Simulation summary

C15 ScIr2, neutral point defect V_Sc, 24-site supercell | DFT-PBEsol | N(E) within ~0.4 eV of EF 0.807 states/eV per atom
Sc2SbBi [P63/mmc], P substituting for Sb, 25% P | hybrid DFT (HSE06) | N(E) within ~0.4 eV of EF 0.171 states/eV per atom
rhombohedral palladium copper fluoride PdCuF6 [No. 148] | vdW-DF-C09 | N(E) within ~0.4 eV of EF 0.381 states/eV per atom | electron spin polarization in an energy window around EF -75.73 % | largest on-site spin moment 0.652 Bohr magnetons
ZrTiSe4 [P2/m], N substituting for Se (next to 2 Ti and 1 Zr), 1 in 16 | rVV10 | N(E) within ~0.4 eV of EF 0.233 states/eV per atom
tetragonal Y-Au-Ag-Ga compound Y2Au3AgGa4 [No. 115], neutral point defect Au_Ga (site 3 of 3), 30-site supercell | DFT-PBEsol | N(E) within ~0.4 eV of EF 0.469 states/eV per atom
tetragonal In-Ag-Al-Ga compound In2Ag12AlGa [No. 139] | DFT-PBEsol | N(E) within ~0.4 eV of EF 0.295 states/eV per atom | energy of mixing ΔE_mix (reference states: InAg6Al and InAg6Ga, both in space group P4/mmm) 0.849 meV/atom
triclinic La-Ni-Au compound La3Ni2Au2 [No. 2] | hybrid DFT (HSE06) | N(E) within ~0.4 eV of EF 0.576 states/eV per atom
triclinic Ba-Sr-Ca compound Ba8Sr2Ca [No. 2], neutral point defect V_Ba (next to 7 Ba and 1 Sr), 33-site supercell | DFT (r2SCAN) | N(E) within ~0.4 eV of EF 1.513 states/eV per atom
orthorhombic Hf-Ir-Pt-Ni compound HfIrPtNi [No. 47] | DFT (r2SCAN) | N(E) within ~0.4 eV of EF 0.448 states/eV per atom | electron spin polarization in an energy window around EF -40.45 % | largest on-site spin moment 0.535 Bohr magnetons
monoclinic Sc-Ni-Al compound ScNiAl4 [No. 11], point defect Ga_Al (4-fold site), 1 out of 16 | DFT (r2SCAN) | N(E) within ~0.4 eV of EF 0.300 states/eV per atom
hexagonal La-Cu-Al compound LaCu2Al3 [No. 191], point defect Co_Cu, 1 out of 18 | DFT-PBEsol | N(E) within ~0.4 eV of EF 0.361 states/eV per atom
tetragonal lanthanum ruthenium nickel silicide La2RuNi3Si4 [No. 115], neutral point defect V_La, 30-site supercell | HSE12s | N(E) within ~0.4 eV of EF 0.328 states/eV per atom
hexagonal Sc-Zr compound Sc3Zr [No. 187], point defect Nb_Zr, 1 out of 9 | hybrid DFT (HSE06) | N(E) within ~0.4 eV of EF 1.248 states/eV per atom
hexagonal Ba-Pt-In compound BaPt4In6 [No. 187], neutral point defect In_Pt (8-fold site), 33-site supercell | SOGGA | N(E) within ~0.4 eV of EF 0.360 states/eV per atom
orthorhombic manganese rhenium cadmium germanide MnRe5Cd2Ge4 [No. 65] | DFT-PBEsol (remark: not the ground state) | N(E) within ~0.4 eV of EF 0.636 states/eV per atom | electron spin polarization in an energy window around EF -10.02 % | GH 86.30 GPa | isotropic Young's modulus in the Voigt–Reuss–Hill (VRH) scheme 221.7 GPa | maximum zone-centre phonon frequency ω_max of the modelled cell 288.9 cm-1 | largest on-site spin moment 2.786 Bohr magnetons
orthorhombic Co-Ag-Ti-Al compound CoAg3Ti2Al2 [No. 21] | hybrid DFT (HSE06) | N(E) within ~0.4 eV of EF 0.365 states/eV per atom